Calculated properties

Within MS-B86bl, rock-salt magnesium selenide (remark: doubtful) is found to have an effective mass of electrons of 0.30 mₑ.
Within LDA, K4Li2AlGaP4 in I222 is found to have an effective mass of electrons of 0.70 mₑ.
CaSn2Te3 in P-3m1 was studied in PBEsol, where its effective mass of electrons equals 0.15 mₑ.
RhSnTe in P2_1/c was studied in r2SCAN (remark: doubtful: the gap is so narrow that the bands may be inverted), where its effective mass of electrons equals 0.34 mₑ.